First-principles data

Ga2EuTe4 [Cccm] by r2SCAN+rVV10 => bulk modulus 30 GPa
CrIn15Sb8P8 [C2] by r2SCAN+rVV10 => bulk modulus 56 GPa
ZnHfGe2 [P4/nmm] by DFT (r2SCAN) => bulk modulus 115 GPa
Rh3Ni3Ta2 [Pmmm] by DFT (r2SCAN) => bulk modulus 261 GPa
V3InO9 [C2/c] by r2SCAN+U => bulk modulus 33 GPa
Mo3Ba4O10 [I4/mmm] by DFT (r2SCAN) => bulk modulus 151 GPa
Y4TeSe3 [P63/mmc] by r2SCAN+rVV10 => bulk modulus 81 GPa
La9Ni2In3 [P-3m1] by DFT (r2SCAN) => bulk modulus 35 GPa
CeSiBO5 [P3_1] by DFT (r2SCAN) => bulk modulus 156 GPa
Zn5Pr6 [Immm] by DFT (r2SCAN) => bulk modulus 46 GPa
WRh7 [C2/m] by DFT (r2SCAN) => bulk modulus 289 GPa
Y4Ba3O9 [R32] by DFT (r2SCAN) => bulk modulus 109 GPa
Zr3Sc [P6_3/mmc] by r2SCAN+rVV10 => bulk modulus 87 GPa
InLa2O2 [I4/mmm] by r2SCAN+rVV10 => bulk modulus 58 GPa
Zn2CuGd [Cmcm] by r2SCAN+rVV10 => bulk modulus 90 GPa
Fe7Mn6 [I4/mmm] by DFT (r2SCAN) => bulk modulus 107 GPa
Ti5Sn2C3 [R-3m] by DFT (r2SCAN) => bulk modulus 161 GPa
PdMg2 [Fd-3m] by DFT (r2SCAN) => bulk modulus 75 GPa
L10 ZnPd by DFT (r2SCAN) => bulk modulus 162 GPa
Ti5HfN4 [C2/m] by DFT (r2SCAN) => bulk modulus 216 GPa
CaTiMo(PO4)3 [R3c] by r2SCAN+U => bulk modulus 127 GPa
SnHg3Mg4 [P4/mmm] by DFT (r2SCAN) => bulk modulus 55 GPa
Ga3Cu3Te4Se2 [C2] by DFT (r2SCAN) => bulk modulus 59 GPa
Sn2AgSe3 [Immm] by r2SCAN+rVV10 => bulk modulus 65 GPa